DFT results

When the (0 1 0) surface plane of monoclinic Ga2Al2AsSb3 in Cm, #8 (6.4 Å film) is calculated with PBEsol, the surface energy per unit area is 0.64 J/m².

When the (1 1 0) surface plane of tetragonal Sc3BiTe2 in I4/mmm, #139 (5.8 Å film) is calculated with r²SCAN+D3(BJ)-ATM, the surface energy per unit area is 0.45 J/m².

When the (11-20) surface plane of rhombohedral Ag3Cu2 in R-3m, #166 (11.1 Å film) is calculated with EAM (force field), the surface energy per unit area is 1.17 J/m².

When the (110) surface of MgScNi in P4/mmm (4.5 Å film) is calculated with LDA (remark: doubtful: it includes the strain energy of another functional's geometry), the surface energy per unit area is 1.27 J/m².

We ran MACE-MPA-0 (machine-learned potential) on the (0 1 0) surface plane of monoclinic Ca3YHf2As6 in C2/m, #12 (5.9 Å film) and found that its surface energy per unit area is 1.03 J/m².

We ran r2SCAN on the (1 1 0) surface plane of tetragonal Sr2CaBN3 in P4/mmm, #123 (7.8 Å film) and found that its surface energy per unit area is 0.57 J/m².

We ran r2SCAN on the (1 0 0) surface plane of orthorhombic SrMgAg in Pnma, #62 (7.7 Å film) and found that its surface energy per unit area is 0.70 J/m².

We ran BEEF-vdW on the (0 1 0) surface plane of monoclinic PtSbAs in P2_1/c, #14 (9.4 Å film) (remark: doubtful: it includes the strain energy of another functional's geometry) and found that its surface energy per unit area is 0.89 J/m².

When the (1 0 0) surface plane of tetragonal Mg5La2Sc in I4/mmm, #139 (7.5 Å film) is calculated with r2SCAN (remark: doubtful: the cell's symmetry or starting geometry may have kept it from a lower structure), the surface energy per unit area is 0.89 J/m².

When the (100) surface of SrAg2In5 in Immm (11.0 Å film) is calculated with HSE06 (remark: doubtful: it includes the strain energy of another functional's geometry), the surface energy per unit area is 0.59 J/m².

We ran r²SCAN+rVV10 on the (11-20) surface plane of trigonal SrRhO6I in P312, #149 (10.4 Å film) and found that its surface energy per unit area is 1.33 J/m².

We ran LDA on the (11-20) surface of Ca2AuO2Br in R-3m (9.4 Å film) (remark: doubtful: it includes the strain energy of another functional's geometry) and found that its surface energy per unit area is 0.80 J/m².

We ran HSE06 on the (1 0 0) surface plane of tetragonal Mn2CrCGe in I4/mcm, #140 (10.4 Å film) (remark: doubtful: it includes the strain energy of another functional's geometry) and found that its surface energy per unit area is 1.13 J/m².

We ran LDA on the (11-20) surface plane of trigonal K2CuCoH6 in P-3m1, #164 (11.1 Å film) (remark: doubtful: it includes the strain energy of another functional's geometry) and found that its surface energy per unit area is 0.44 J/m².

We ran PBEsol on the (100) surface of MgZn2Se2Te in Imm2 (4.1 Å film) and found that its surface energy per unit area is 0.29 J/m².

When the (0 0 1) surface plane of tetragonal TiMnSb in P4/nmm, #129 (18.1 Å film) is calculated with WC (remark: doubtful: it includes the strain energy of another functional's geometry), the surface energy per unit area is 0.67 J/m².

We ran vdW-DF2 on the (1 1 0) surface plane of tetragonal RhAg8 in I4/mmm, #139 (12.0 Å film) (remark: doubtful: it includes the strain energy of another functional's geometry) and found that its surface energy per unit area is 0.55 J/m².

When the (1 0 0) surface plane of tetragonal LaPtPdGa2 in P4/nmm, #129 (4.3 Å film) is calculated with r2SCAN, the surface energy per unit area is 1.18 J/m².

We ran r2SCAN on the (0 1 0) surface plane of orthorhombic CaYRhGa in Amm2, #38 (8.1 Å film) and found that its surface energy per unit area is 0.96 J/m².

When the (10-10) surface plane of rhombohedral Y4AuCu2Zn in R-3m, #166 (4.3 Å film) is calculated with r²SCAN+SOC (remark: doubtful: it includes the strain energy of another functional's geometry), the surface energy per unit area is 1.23 J/m².

We ran LDA on the (100) surface of Mo4Cr3 in I4/mmm (4.5 Å film) (remark: doubtful: it includes the strain energy of another functional's geometry) and found that its surface energy per unit area is 3.61 J/m².

When the (1 0 0) surface plane of tetragonal TiCo3 in I4/mmm, #139 (7.1 Å film) is calculated with r2SCAN (remark: doubtful: it includes the strain energy of another functional's geometry), the surface energy per unit area is 2.40 J/m².

When the (11-20) surface plane of rhombohedral TaMo6 in R-3, #148 (17.6 Å film) is calculated with WC (remark: doubtful: it includes the strain energy of another functional's geometry), the surface energy per unit area is 3.47 J/m².

We ran PBEsol on the (0 1 0) surface plane of monoclinic Mo2P3As in Cm, #8 (4.7 Å film) and found that its surface energy per unit area is 2.33 J/m².

When the (110) surface of Hf4ZrC2N3 in C2/m (9.1 Å film) is calculated with HSE06 (remark: doubtful: it includes the strain energy of another functional's geometry), the surface energy per unit area is 3.34 J/m².

When the (100) surface of CsCl2 in I4/mmm (9.4 Å film) is calculated with MACE-MPA-0 (machine-learned potential), the surface energy per unit area is 0.21 J/m².

When the (11-20) surface plane of rhombohedral Co2PdNi5 in R3m, #160 (6.3 Å film) is calculated with PET-OMat-S (machine-learned potential), the surface energy per unit area is 2.11 J/m².

We ran r²SCAN+rVV10 on the (0 1 0) surface plane of monoclinic Ni3AgSn3 in Cm, #8 (10.2 Å film) (remark: doubtful: it includes the strain energy of another functional's geometry) and found that its surface energy per unit area is 1.33 J/m².

We ran PBEsol on the (11-20) surface plane of trigonal BaIrPtO6 in P312, #149 (7.9 Å film) and found that its surface energy per unit area is 1.07 J/m².

We ran r2SCAN on the (0 1 0) surface plane of orthorhombic Zr3TaN2 in Cmcm, #63 (11.0 Å film) and found that its surface energy per unit area is 2.29 J/m².

When the (110) surface of HgZn2S3 in P21 (11.4 Å film) is calculated with vdW-DF3-opt1 (remark: doubtful: it includes the strain energy of another functional's geometry), the surface energy per unit area is 0.45 J/m².

We ran r²SCAN+rVV10 on the (0 0 1) surface plane of tetragonal CrCuAl in P4/nmm, #129 (8.4 Å film) and found that its surface energy per unit area is 2.20 J/m².